1. TeAsI (space group No. 11), two-dimensional crystal, 2L: rVV10 energy of cleavage 0.4 J/m2
2. LaHCl₂ (space group No. 160), two-dimensional crystal, 3L: rVV10 energy of cleavage 0.3 J/m2